Simulation summary

- monoclinic B4PAs2Sb (Cm, #8), Te atom occupying an As lattice site (Te_As) (site 1 of 2), substitution level 1/12: r²SCAN length of lattice vector a 11.36 Å, unit-cell edge length b 3.438 Å, lattice constant c 5.961 Å, mean distance between the dopant and its 4 nearest neighbours 2.255 Å, relative change in volume per atom 1.261 %
- Ru2Al3 (I4/mmm), Fe substituting for Al (next to 6 Al and 8 Ru), 1 in 15: r2SCAN+rVV10 (remark: doubtful: it includes the strain energy of another functional's geometry) substitution energy E_sub 1.48 eV
- C14 HfFe2 (P63/mmc), Sc substituting for Hf, 1 in 12: r²SCAN average DOS within approximately ±0.4 eV of the Fermi level 0.495 states/eV per atom, spin polarization ratio near the Fermi energy -2.30 %, total spin moment ms of the cell 41.76 μB, maximum spin magnetic moment on a single atom 2.322 μB
- monoclinic Ni3PtPdGeSi3 (Pm, #6): optB88-vdW (remark: doubtful: it includes the strain energy of another functional's geometry) mixing energy relative to Pd2Ni3GeSi3 and Pt2Ni3GeSi3 in the Amm2 structure -5.174 meV atom⁻¹
- triclinic Sc5SeS5 (P-1, #2): HISS average DOS within approximately ±0.4 eV of the Fermi level 0.285 states/eV per atom
- Ti2TaZn (P4/mmm), (110) surface, 4.5 Å film: PBEsol surface energy σ 2.07 J m⁻²
- monoclinic V2SeS3H2 (Pm, #6): rev-vdW-DF2 hole conductivity effective mass (directional harmonic mean) 2.212 m0, median ħω of optical transitions 3.353 eV, mixing energy relative to VSe2H and VS2H in the R3m structure -0.599 meV atom⁻¹
- monoclinic Al3Ga2BAs6 (Cm, #8), neutral Al interstitial (Al_i), 72-atom simulation cell: LDA theoretical highest occupied to lowest unoccupied eigenvalue gap 0.150 eV
- trigonal Bi2NiAu (P-3m1, #164): r2SCAN+rVV10 average DOS within approximately ±0.2 eV of the Fermi level 0.442 states/eV per atom, ⟨vF⟩ 6.520 10⁵ m/s
- rhombohedral CsClF6 (R-3, #148), neutral Li at an interstitial site (Li_i), 24-atom simulation cell, with respect to the elemental phases: r²SCAN defect formation enthalpy ΔHf -4.11 eV
- orthorhombic PbHgSr (Cmc21, #36): r2SCAN+SOC average DOS within approximately ±0.4 eV of the Fermi level 0.234 states/eV per atom
- benitoite-type BaSi4O9, Ga atom occupying a Si lattice site (Ga_Si) (6-fold site), substitution level 1/8: vdW-DF-cx substitution energy E_sub 4.75 eV
- monoclinic MnKCl3 (P21/m, #11): r²SCAN (remark: not the ground state) enthalpy of formation -1.86 eV per atom [observed: MnKCl3 (phase not stated): formation enthalpy = -223.4 kcal/mol (298 K, solution calorimetry)]
- trigonal Zn2MgSrSi2 (P-3m1, #164), (11-20) facet, 8.4 Å thick layer: MS-PBEl average DOS within approximately ±0.2 eV of the Fermi level 0.088 states/eV per atom
- rhombohedral Sn3In3SrBa2H3 (R3, #146): r²SCAN average volume per atom 26.2 Å3/atom
- tetragonal Sn3In (I4/mmm, #139), Pb atom occupying an In lattice site (Pb_In), substitution level 1/8: r²SCAN length of lattice vector a 4.981 Å, lattice constant c 8.769 Å, mean distance between the dopant and its 12 nearest neighbours 3.442 Å, relative change in volume per atom 0.653 %
- monoclinic CuNiZr2 (P21/m, #11), (001) facet, 5.9 Å thick layer: LDA average DOS within approximately ±0.2 eV of the Fermi level 1.158 states/eV per atom
- orthorhombic PtNiSc2Se7 (Imma, #74): r²SCAN enthalpy of formation -0.95 eV per atom
- AlK2F6, slab cut parallel to the (10-10) plane, roughly 10 angstroms thick, using the ordered phase's crystallographic axes, outermost potassium atoms replaced by sodium: TM theoretical band gap 0.00 eV
- monoclinic Zr2Hf4CN5 (C2/m, #12): SOGGA theoretical band gap 0.00 eV
- triclinic Nb5Ta8 (P-1, #2), (100) facet, 10.5 Å thick layer: r²SCAN surface energy σ 2.60 J m⁻²
- rhombohedral Cu4Ni3Co (R3m, #160): PBEsol average volume per atom 10.8 Å3/atom
- orthorhombic Au2Sr2Sb (Immm, #71): HSE06 enthalpy of formation -0.79 eV per atom
- monoclinic Ga4Pt2Ca3 (C2/m, #12), Au atom occupying a Pt lattice site (Au_Pt), substitution level 1/6: r²SCAN length of lattice vector a 10.84 Å, unit-cell edge length b 4.275 Å, lattice constant c 8.861 Å, mean distance between the dopant and its 4 nearest neighbours 2.646 Å, relative change in volume per atom 0.506 %